Task: estimate the transition-state theory on HSE06-D3(BJ)//r2SCAN+rVV10 with a ωB97M-V cluster correction result for the reaction O-H* + SiH(NMe2)3 → O-Si(NMe2)3* + H2 (first ligand exchange) on amorphous SiO2 with a surface OH density of 4.1 nm⁻² (periodic cell with a 1.45 nm² cross section) (remark: r2SCAN+rVV10 missed its lab check on barriers; one patch of a glass that a learned potential made).
Answer: lg(k/s⁻¹) for passage over the barrier from the adsorbed state at 100 °C -10.6, lg(k/s⁻¹) for passage over the barrier from the adsorbed state at 200 °C -5.5, lg(k/s⁻¹) for passage over the barrier from the adsorbed state at 300 °C -2.2 and lg(k/s⁻¹) for passage over the barrier from the adsorbed state at 400 °C 0.2

Q: What does transition-state theory on ωB97M-V//r2SCAN+rVV10 give for the reaction Cl* + H* → HCl(g) (recombinative desorption; both atoms leave one Ge atom) with both atoms from the first of two neighbouring top atoms that aren't dimerised (GeH-Cl and GeH-H) on otherwise H-covered Si(001)-2×1 (2.36 nm² cell) (remark: r2SCAN+rVV10 missed its lab check on barriers)?
A: The lg(k/s⁻¹) at 400 °C is -2.1, the lg(k/s⁻¹) at 600 °C is 1.6, the lg(k/s⁻¹) at 800 °C is 3.9 and the lg(k/s⁻¹) at 1000 °C is 5.5.

Q: What does transition-state theory on ωB97M-V//r2SCAN+rVV10 with a CCSD(T) cluster correction give for the reaction SiCl3* + H* → SiCl2* + HCl(g) (elimination from an adsorbed fragment; the group's Cl leaves with the other site's H, and its Si atom bonds to that site) at the two atoms of one dimer (Ge-SiCl3 and Ge-H) on otherwise H-covered Si(001)-2×1 (2.36 nm² cell) (remark: not checked against measurements)?
A: The lg(k/s⁻¹) at 400 °C is -9.4, the lg(k/s⁻¹) at 600 °C is -3.9, the lg(k/s⁻¹) at 800 °C is -0.5 and the lg(k/s⁻¹) at 1000 °C is 1.8.